Computed values

ωB97M-V//ωB97X-D3(BJ) predicts that the gas-phase dissociation NbF4(OtBu)⁻ → NbF4⁻ + OtBu (remark: not checked against measurements) has a dissociation energy at 0 K of 3.88 eV.